Calculated properties

1. amorphous InGaZnO4 quenched at 270 K/ps, O atom (bonded to 1 In and 2 Ga at 1.84 to 2.13 Å), pristine structure from quench run 3: r²SCAN (remark: such values missed their lab check; a learned potential made the glass) NQCC C_Q for ¹⁷O 5.82 MHz, EFG asymmetry parameter η 0.56